Simulation summary

- SrZnSbH [P3m1]: LDA ΔH_f -0.7 eV per atom
- Zr2N [I41/amd], +1.5% biaxial strain in the (001) plane: mBEEF computed band-gap energy 0.0 eV
- BaMgSe2 [P63/mmc]: MACE-MPA-0 (machine-learned potential) elastic stiffness coefficient c44 24.80 GPa, Voigt-Reuss-Hill Poisson ratio ν_VRH 0.314, isotropic aggregate V_P 4.032 km s⁻¹, transverse acoustic velocity v_T in polycrystalline form 2.099 km s⁻¹, θ_D from elastic constants 229.7 K
- Sr2YAuO6 [Fm-3m]: MACE-MPA-0 (machine-learned potential) G_H 52.29 GPa, isotropic Young's modulus in the Voigt–Reuss–Hill (VRH) scheme 138.7 GPa, elastic stiffness coefficient c11 272.9 GPa, elastic stiffness coefficient c12 63.54 GPa, elastic stiffness coefficient c44 31.55 GPa, Voigt-Reuss-Hill Poisson ratio ν_VRH 0.327
- Ge8Si7C [R3m]: PET-OMAD-S (machine-learned potential) (remark: without LO-TO splitting) highest Γ-point phonon frequency 624 cm-1
- Sr2HgO3 [I4/mmm]: HSE06 ΔH_f -1.9 eV per atom
- MgCdZn2S4 [R3m]: PBEsol θ_D from elastic constants 296.1 K
- Hg2SnSiP4 [I-4]: r2SCAN lowest q = 0 optical phonon frequency ν_opt (minus sign if imaginary) 39.48 cm-1
- GaAl3AsSb3 [R3m], ε_[1-100] = +3%, uniaxial: r2SCAN unit cell dimension a 4.363 angstrom, cell length c 41.66 angstrom, density 4.370 g/cm³, nearest-neighbor distance averaged over all atoms 2.595 angstrom, shortest Ga–neighbor distance in the first coordination shell 2.644 angstrom, maximum first-shell Ga–neighbour separation r_max 2.668 angstrom
- LiIrS2 [P-3m1]: r2SCAN+D3(BJ)-ATM (remark: doubtful) CBM effective mass 0.58 mₑ
- AlGaTe3 [Cc], +2% biaxial strain in the (100) plane, other dimensions held: PET-OMat-S (machine-learned potential) lowest q = 0 optical phonon frequency ν_opt (minus sign if imaginary) 32.11 cm-1
- LuTiGa [P4/nmm]: HSE06 volume 21 Å³ per atom
- Ga5As4Sb [I-4m2]: HSE06 computed direct gap E_g,dir 0.903 eV
- In8P7As [R3m]: PBEsol ΔH_f -0.2 eV per atom
- Ca2Au3Si [Pmm2], at the lattice parameters of Sr2Au3Si: PBEsol density of states within about 0.2 eV of the Fermi energy 0.444 states/eV per atom, Drude plasma energy ħω_p averaged over directions 4.792 eV, bulk resistivity × MFP, directional mean 15.49 10⁻¹⁶ Ω m²
- Au2ZnSiTe4 [I-42m]: PET-OMAD-S (machine-learned potential) (remark: without LO-TO splitting) highest Γ-point phonon frequency 318 cm-1